Calculated properties

## two-atom system of uncharged C and Cu in free space, lowest electronic state found, interaction energy divided by the bare nuclear Coulomb repulsion
scalar-relativistic r²SCAN results
remark: not checked against measurements
screening function (0.4 Å apart): 0.112
screening function (0.45 Å apart): 0.0911
screening function (0.5 Å apart): 0.0723
screening function (0.6 Å apart): 0.0448
screening function (0.7 Å apart): 0.0283
screening function (0.8 Å apart): 0.0184

## OH-terminated Si(111) (one OH per surface Si atom), O atom (in ClMoO2; bonded to Mo; accepting an H bond from O; one of 2 alike) of the adsorbed product of the step O-H* + MoO2Cl2 → O-MoO2Cl* + HCl, θ = 0.87 nm⁻²
PBEsol ΔSCF on r²SCAN+rVV10 geometries results
remark: not checked against measurements; an idealized termination; the product may have lower forms; less sure, as electrons probably drifted into a level that the hole pulls down
core-level O 1s binding-energy shift (relative to O bonded to Mo in gaseous MoO2Cl2): -2.99 eV

## 4H-SiC(0001) with bilayer steps and hydrogen termination, band of the C-H stretch of CH bonded to three Si (2 modes per cell) at the reacting site before the step H* + H* → H2(g) (at two neighbouring atoms of a step's edge (C-H and C-H); with very narrow terraces), in-plane cell area of 2.6 nm²
rev-vdW-DF2 results
harmonic wavenumber (intensity-weighted mean): 2925 cm-1

## α-quartz SiO2 (P3221), C on Si's site next to interstitial O, charge 0, C1 symmetry, local vibrational mode: the 5th highest of 5, in a phonon gap
DFT-r2SCAN results
remark: its lab check passed, but had no case like this; may lie within the host's longitudinal optical band
isotope shift of the harmonic wavenumber (¹³C in place of ¹²C at the defect's C): -2.8 cm-1
isotope shift of the harmonic wavenumber (¹⁸O in place of ¹⁶O at the defect's O): -4.8 cm-1

## amorphous In-Ga-Zn-O (In:Ga:Zn = 1:4:1), nearest metal to an H on metal at an O vacancy holding two H (charge 0)
r²SCAN ΔSCF results
remark: not checked against measurements; a learned potential made the glass
core-level Ga 2p binding-energy shift (relative to its element's mean in the defect-free film, mean over 4 sites where that is Ga): -0.19 eV
core-level Ga 2p binding-energy shift (relative to its element's mean in the defect-free film, lowest of 4 sites where that is Ga): -0.53 eV
core-level Ga 2p binding-energy shift (relative to its element's mean in the defect-free film, highest of 4 sites where that is Ga): -0.01 eV
scatter (1σ) of the core-level Ga 2p binding-energy shift (over 4 sites where that is Ga): 0.23 eV

## Ca and Si co-doped wurtzite AlN (25% and 25% of cation sites, respectively), zero stress, one Al24Ca12Si12N48 special quasirandom structure (SQS)
DFT (LDA) results
remark: the same calculation in r2SCAN+rVV10 missed its lab check; functionals disagree widely
electromechanical coupling kt²: 6.8 %

## gas-phase dissociative electron attachment e⁻ + MoEtCl → MoEt + Cl⁻
PBE0-D3(BJ)//ωB97X-D3(BJ) results
remark: not checked against measurements
thermochemical threshold energy at 0 K: 0.86 eV

## Ca-substituted ZnO in the rocksalt structure (Ca cation-site fraction 33.3%), zero stress, one Zn32Ca16O48 special quasirandom structure (SQS)
DFT-r2SCAN results
remark: the same calculation in r2SCAN+rVV10 missed its lab check
energy relative to the wurtzite phase: 54.0 meV per formula unit

## the gas-phase ion-pair formation e⁻ + GeOBr → GeO⁺ + Br⁻ + e⁻
r²SCAN-D4//ωB97X-D3(BJ) results
remark: not checked against measurements
thermochemical threshold energy at 0 K: 8.78 eV

## monoclinic HfO2(-111) ALD starting surface with 2.3 terminal hydroxyls and 2.3 bridging hydroxyls (OH) per nm², reaction O-H* + WF6 → O-WF5* + HF (first ligand exchange), A = 1.31 nm² per surface cell
r²SCAN+rVV10 results
remark: this method missed its lab check on barriers; other bonds change too; the saddle covers only part of the step
activation barrier (from the adsorbed state): 1.05 eV
transition-state energy (relative to the separated reactants): -1.78 eV
reverse barrier (from the adsorbed products): 0.40 eV

## gaseous CoCl2(py)⁺, quintet, cation of: dichloro(pyridine)cobalt
ωB97M-V//ωB97X-D3(BJ) results
remark: the triplet is spin-contaminated, so the true gap may differ much
electronic energy of the triplet relative to the quintet: 0.54 eV

## a-InGaZnO4 at a low density of 4.75 g/cm³, In atom (bonded to 6 O; 3.56 Å from the defect) at an O vacancy (charge +2; the missing O was bonded to 3 In and 1 Ga; nearest metals In at 2.0 Å, Ga at 2.2 Å, In at 2.4 Å, In at 2.8 Å and Zn at 3.5 Å)
LAK on r²SCAN geometries results
remark: such values missed their lab check, which had only other elements; a learned potential made the glass
quadrupole coupling C_Q of ¹¹⁵In: -259 MHz

## atomic Co adsorbed on Co/Si-terminated CoSi(100) precovered with 9.4 SiCl per nm², in-plane cell area 1.17 nm²
rev-vdW-DF2 results
remark: this method missed its lab check on clean surfaces
formation energy (against Co(s)): -0.56 eV
change in adsorption energy from the clean surface (positive if weaker): -1.68 eV

## α-aluminium oxide, H-H pair (H_{i}–H_{i}), charge +1, spin 1/2, about C1 symmetry, nucleus: O with 1 H at 1.76 Å and 4 Al at 1.87 to 2.01 Å, 1.76 Å from the atom with the most spin
DFT-HSE06 results
remark: this charge is never the stable one
isotropic ¹⁷O hyperfine coupling a: -56.6 MHz
axial ¹⁷O hyperfine coupling b (A∥ = a + 2b): -16.0 MHz
quadrupole coupling eQVzz/h of ¹⁷O: 1.74 MHz
field-gradient asymmetry η: 0.53
net spin on the atom (in its Voronoi cell): 0.091 electrons
net s spin on the atom (in its PAW sphere): 0.007 electrons

## gas-phase protolysis ScCp3 + HCl → ScCp2Cl + CpH
r²SCAN-D4 on a saddle from the learned potential OrbMol-v2 results
remark: not checked against measurements; DFT didn't confirm this saddle
transition-state electronic energy relative to the separated reactants (singlet path): -2.5 kJ/mol

## clean (110) facet of Cu, reaction SiMe3(NMe2) → C5H14NSi* + H* (by C-H scission; SiMe3(NMe2) = (dimethylamino)trimethylsilane), A = 1.08 nm², P = 10 Pa
transition-state theory on r²SCAN+rVV10 results
remark: this method missed its lab check on sticking probabilities; assumes that the H is carried off
log10 of the net rate per site in s⁻¹, ignoring competing reactions (150 °C): 1.8
log10 of the net rate per site in s⁻¹, ignoring competing reactions (250 °C): 1.9
log10 of the net rate per site in s⁻¹, ignoring competing reactions (350 °C): 1.3
log10 of the net rate per site in s⁻¹, ignoring competing reactions (450 °C): 0.9

## amorphous In-Ga-Zn-O (In:Ga:Zn = 3:1:2), In atom (bonded to 5 O; 3.86 Å from the defect) at interstitial H (charge +1; as a hydroxyl; nearest metals In at 2.6 Å, In at 2.7 Å, Ga at 2.9 Å, In at 3.0 Å and Ga at 3.1 Å)
LAK on r²SCAN geometries results
remark: such values missed their lab check, which had only other elements; a learned potential made the glass
quadrupole coupling C_Q of ¹¹⁵In: -138 MHz

## the gas-phase ion-pair formation e⁻ + Hdmamp → (CH3)2NCH2C(CH3)2⁺ (rearranged) + OH⁻ + e⁻, parent molecule: 1-dimethylamino-2-methyl-2-propanol
r²SCAN-D4//ωB97X-D3(BJ) results
remark: not checked against measurements
thermochemical threshold energy at 0 K: 7.75 eV

## HNEtMe adsorbed on Ru(0001), with a full layer of H in fcc hollows, not dissociated, surface concentration 0.99E14 cm-2
vdW-DF2 results
remark: not checked against measurements
adsorption energy (negative if bound): -0.44 eV

## dihafnium silicide (Hf2Si) (I4/mcm)
LAK results
remark: not checked against measurements
product ρλ of resistivity and mean free path (constant mean free path, along a): 33.4 ×10⁻¹⁶ Ω m²
product ρλ of resistivity and mean free path (constant mean free path, along c): 12.3 ×10⁻¹⁶ Ω m²
product ρλ of resistivity and mean free path (constant mean free path, averaged over directions): 21.2 ×10⁻¹⁶ Ω m²

## HZO (HfZrO4) (P21), substitutional C impurity at the Zr site (C_{Zr}), ordered alloy, elemental reference states for all atomic chemical potentials
DFT-HSE06 results
remark: a hybrid suits this metal reservoir poorly; not checked against measurements
formation energy with Fermi level in mid gap: 8.89 eV
most stable charge with Fermi level in mid gap: 0.00 e
formation energy with Fermi level at valence band top (charge +4): 5.47 eV
formation energy with Fermi level at valence band top (charge +2): 6.97 eV
formation energy with Fermi level at valence band top (charge 0): 8.89 eV
formation energy with Fermi level at valence band top (charge -2): 17.43 eV

## bare TiSi2(001) in the C54 phase, reaction Ru(tmm)(CO)3 → Ru(CO)3* + tmm* (Ru(tmm)(CO)3 = tricarbonyl(trimethylenemethane)ruthenium), A = 1.57 nm² per cell
optB88-vdW//r²SCAN+rVV10 results
remark: not checked against measurements; the slab has a lower form
reaction energy (from the separated reactants to the adsorbed products): -3.89 eV

## an isolated pair of neutral Ba and Bi atoms, lowest electronic state found
scalar-relativistic r²SCAN results
highest occupied orbital energy (0.9 Å apart): -3.39 eV
highest occupied orbital energy (1 Å apart): -3.17 eV
highest occupied orbital energy (1.1 Å apart): -2.86 eV
highest occupied orbital energy (1.2 Å apart): -2.77 eV
highest occupied orbital energy (1.3 Å apart): -2.13 eV
highest occupied orbital energy (1.4 Å apart): -2.17 eV

## an isolated pair of neutral Mo and Pb atoms, lowest electronic state found, relative to the separate atoms
scalar-relativistic Hartree-Fock results
remark: not checked against measurements; lacks spin-orbit coupling, which matters here
interaction energy (1.1 Å apart): 196.9 eV
interaction energy (1.2 Å apart): 133.2 eV
interaction energy (1.3 Å apart): 91.95 eV
interaction energy (1.4 Å apart): 63.91 eV
interaction energy (1.5 Å apart): 44.39 eV
interaction energy (1.6 Å apart): 30.27 eV